BaHgS2 [Pmc21] was studied in r²SCAN+rVV10 and r²SCAN, where its strongest infrared line equals 163 cm-1, its strongest infrared line's intensity equals 336 km/mol, its total infrared intensity equals 1283 km/mol and its highest polar longitudinal frequency equals 363 cm-1.

Within DFT-r2SCAN, GaSc₃O₆ [#36] is found to have a largest shear thickness coupling k2 of 3.4 %, a largest clamped film e31f of 0.67 C/m² and a largest harvesting figure of 3.0 GPa.

AuLaTe₂ [#57] (at T = 300 K) was studied in r²SCAN+rVV10, where its lattice thermal conductivity (a) equals 0.75 W/(m K), its lattice thermal conductivity (b) equals 1.4 W/(m K) and its lattice thermal conductivity (c) equals 1.5 W/(m K).

Within DFT-r2SCAN, rock-salt CdS [Fm-3m] is found to have a strongest infrared line of 138 cm-1, a strongest infrared line's intensity of 982 km/mol, a total infrared intensity of 982 km/mol and a highest polar longitudinal frequency of 268 cm-1. Experiment gives CdS (phase not stated) a zone-centre LO phonon of 305 cm⁻¹ (single crystal, 80 K, A1 and E1 not separated, Raman scattering).

Sc7NCl12 [R-3] was studied in DFT-r2SCAN (remark: has imaginary modes; may be too low, without LO-TO splitting), where its highest phonon frequency equals 485 cm-1.

Within DFT-r2SCAN, pyrite-type ZnO₂ (at T = 300 K) is found to have a frequency below which heat is carried (50%) of 75 cm-1 and a frequency below which heat is carried (90%) of 213 cm-1.

Electrons in Al₂CaTe₄ [#125] was studied in HSE06 + SOC, where its Seebeck coefficient at 900 K (doping 1e+18 per cm³) equals -522 μV/K, its Seebeck coefficient at 900 K (doping 1e+19 per cm³) equals -329 μV/K and its Seebeck coefficient at 900 K (doping 1e+20 per cm³) equals -164 μV/K.

Within DFT-r2SCAN, MgB₄O₇ [#63] (at T = 300 K) is found to have a median free path (heat carriers) of 110 nm, a median speed (heat carriers) of 6.0 km/s and a median lifetime (heat carriers) of 17 ps.